Simulation summary

Compound, Symmetry, System, Method, Remark, Result
As2 In7 Sb5, No. 160, +1.5% uniaxial deformation along [11-20], revPBE0, -, E_strain 1.732 meV per atom; uniaxial tensile stress (negative in compression) 1.047 GPa
Ca1 Cs2 I4, No. 139, under biaxial strain of +0.8% in the (001) plane, r²SCAN, -, E_strain 0.566 meV per atom; mean in-plane stress σ∥ (positive = tensile) 0.214 GPa
Al1 Ga3 N3 Sb1, No. 8, under biaxial strain of -1.2% in the (001) plane, PET-OMat-S (machine-learned potential), -, E_strain 2.157 meV per atom; mean in-plane stress σ∥ (positive = tensile) -1.987 GPa
As1 Ga1 In5 P5, No. 156, "under biaxial strain of +2% in the (11-20) plane, other dimensions fixed", r²SCAN, -, E_strain 9.979 meV per atom; mean in-plane stress σ∥ (positive = tensile) 3.025 GPa
Cs3 F1 H2, No. 71, under biaxial strain of -0.75% in the (001) plane, r2SCAN+D3(BJ), -, E_strain 0.286 meV per atom; mean in-plane stress σ∥ (positive = tensile) -0.208 GPa
Pb4 S2 Se1 Te1, No. 99, +1.5% uniaxial deformation along [100], r²SCAN, -, E_strain 1.128 meV per atom; uniaxial tensile stress (negative in compression) 0.809 GPa
As1 Nb1 Zr1, No. 139, under biaxial strain of +1.6% in the (001) plane, PET-OMAD-S (machine-learned potential), -, E_strain 7.051 meV per atom; mean in-plane stress σ∥ (positive = tensile) 3.846 GPa
In1 Mg3 Ni2 Rh2, No. 69, under biaxial strain of -1.5% in the (100) plane, PET-MAD-S 1.6 (machine-learned potential), -, E_strain 3.447 meV per atom; mean in-plane stress σ∥ (positive = tensile) -2.496 GPa
AlGaN2, R3m, +0.8% biaxial strain in the (0001) plane, GGA-PBEsol, -, E_strain 1.991 meV per atom; mean in-plane stress σ∥ (positive = tensile) 3.602 GPa
LiCdPTe4, I-4, "-2.4% uniaxial strain along [110], other dimensions held", r²SCAN, -, E_strain 1.686 meV per atom; uniaxial tensile stress (negative in compression) -0.663 GPa
Se2 Si1, No. 122, under biaxial strain of +2.4% in the (001) plane, WC, -, E_strain 1.281 meV per atom; mean in-plane stress σ∥ (positive = tensile) 0.426 GPa
Ba2 La1 O6 Ta1, No. 148, "under uniaxial strain of +2.4% in the [1-100] direction, other dimensions fixed", HSE, doubtful: a reported test of magnetic order or of stability may not show what is said of it, E_strain 5.528 meV per atom
Ca1 O1, -, -1.5% uniaxial deformation along [110], rigid-ion Morse (force field), -, E_strain 1.354 meV per atom; uniaxial tensile stress (negative in compression) -2.124 GPa
B2NP, R3m, +1.5% biaxial strain in the (0001) plane, GFN1-xTB (tight binding), -, E_strain 5.850 meV per atom; mean in-plane stress σ∥ (positive = tensile) 6.856 GPa
Be3HgTe4, P-43m, -3% biaxial strain in the (110) plane, PET-OMAD-S (machine-learned potential), -, E_strain 14.11 meV per atom; mean in-plane stress σ∥ (positive = tensile) -3.042 GPa
ordered Ge0.5Si0.5C, No. 160, -1% uniaxial deformation along [0001], SOGGA11, -, E_strain 1.711 meV per atom; uniaxial tensile stress (negative in compression) -4.680 GPa